Computed values

When an interstitial N atom in α-SnO is calculated with r2SCAN+rVV10, the Q_Bader(N), q = -1 is -1.58 e.